DFT results

Compound	Space group	Functional	Result
ScPdSn	P-62m	r²SCAN	theoretical density 7.70 g/cm^3; energy relative to competing phases -47 meV atom⁻¹; cohesion energy 4.67 eV/atom; density of states at the Fermi level 0.28 per eV per atom
Eu2NiBeSi2	P-6m2	r²SCAN	theoretical density 5.98 g/cm^3; energy relative to competing phases 101 meV atom⁻¹; cohesion energy 4.20 eV/atom; density of states at the Fermi level 0.83 per eV per atom
K2Zr3H14	R-3m	PBE	theoretical density 2.63 g/cm^3; energy relative to competing phases 111 meV atom⁻¹; cohesion energy 2.94 eV/atom; density of states at the Fermi level 0.08 per eV per atom
Sc4Ru7Si2As4	I4/mmm	r²SCAN	theoretical density 7.87 g/cm^3; energy relative to competing phases 67 meV atom⁻¹; cohesion energy 5.62 eV/atom; density of states at the Fermi level 0.28 per eV per atom
Cs2KYF6	Fm-3m	r²SCAN	theoretical density 4.01 g/cm^3; energy relative to competing phases -20 meV atom⁻¹; cohesion energy 4.76 eV/atom
Gd4MnFeCl2	P3m1	PBE	theoretical density 6.17 g/cm^3; cohesion energy 4.08 eV/atom; density of states at the Fermi level 0.841 per eV per atom
Mg2MnF6	P4_2/mnm	r²SCAN	theoretical density 3.47 g/cm^3; energy relative to competing phases 8 meV atom⁻¹; cohesion energy 4.84 eV/atom
Pb2OsBr6	P2_1/c	r²SCAN+rVV10	theoretical density 7.21 g/cm^3; energy relative to competing phases 139 meV atom⁻¹; cohesion energy 3.26 eV/atom